crystal & space group & functional & result \\
\hline
GaOF & Fddd & r2SCAN shifted to the HSE06 gap & onset of direct absorption at 1 per μm 4.62 eV; calculated onset above band gap 0.30 eV; onset of direct absorption at 10 per μm 6.10 eV; direct absorption at 589 nm 0.00 per μm; efficiency of an ideal solar cell 0.5 μm thick by direct absorption 0.0 % \\
Sc2Rh5Ga & Pbam & r2SCAN & resistivity times mean free path along worst axis 18.1 ×10⁻¹⁶ Ω m² \\
D024 TiPt3 & P63/mmc & r2SCAN & interband ε2 (3 eV) 30; interband ε2 (5 eV) 7.7 \\
thallium protactinium vanadium telluride Tl$_3$PaV$_2$Te$_6$ & C2/m, no. 12 & r2SCAN+rVV10 & net magnetic moment 0.50 μB/atom \\
LiSr$_2$TaN$_3$F & Pbca, no. 61 & r2SCAN & calculated band gap 3.40 eV \\
Ti2Pd9Pt & P4/mmm & r2SCAN & plasma frequency 3.44 eV; rms Fermi velocity 3.00 ×10⁵ m/s; resistivity times mean free path 16.2 ×10⁻¹⁶ Ω m²; lowest plasma frequency 2.08 eV; highest plasma frequency 3.94 eV; resistivity times mean free path along best axis 12.8 ×10⁻¹⁶ Ω m² \\
BaRu3O12 & R3c & r2SCAN & states at the Fermi level per eV per atom of its element (Ba 5d) 0.15; states at the Fermi level per eV per atom of its element (Ru 4d) 1.48; states at the Fermi level per eV per atom of its element (O 2p) 0.60 \\
CaLaCuSn intermetallic & F$\bar{4}$3m, no. 216 & r2SCAN & states at Fermi level with spin-orbit coupling 0.29 per eV per atom \\
V$_2$Pd$_{13}$ intermetallic & P$\bar{1}$, no. 2 & r2SCAN & largest spin moment within a sphere 1.32 μB \\
TaRh intermetallic & P4/mmm, no. 123 & r2SCAN & states at the Fermi level per eV per atom of its element (Ta 5d) 0.87; states at the Fermi level per eV per atom of its element (Rh 4d) 0.37 \\
C10H13Cl3CoN4 & Cc & r2SCAN+rVV10 & effective density of valence states at 300 K 8.1e+20 per cm³; distance to the next valence band of its spin 0.00 eV; distance to the valence top of the other spin 0.30 eV \\
lanthanum zirconium oxide La$_4$Zr$_3$O$_{12}$ & P1, no. 1 & r2SCAN shifted to the HSE06 gap & refractive index at long wavelengths 2.03; electronic permittivity 4.14; refractive index at 589 nm 2.07; birefringence at long wavelengths 0.040; birefringence at 589 nm 0.044; Abbe number 39 \\
potassium cobalt formate (KCo(HCO$_2$)$_3$) & C2/c, no. 15 & r2SCAN+U & elastic constant (C46) 2.7 GPa \\
Y3AgZn8 & R3m & r2SCAN & permittivity at 633 nm (ε1) -10; permittivity at 633 nm (ε2) 21 \\
Rh3Se8 & R-3 & r2SCAN & field gradient Vzz (Rh) -3.67 ×10²¹ V/m²; field gradient's asymmetry (Rh) 0.70 \\
yttrium scandium tungsten carbide YScW$_2$C$_3$ & Cm, no. 8 & r2SCAN & band centre from the Fermi level (filled shells, C 2p) -3.86 eV \\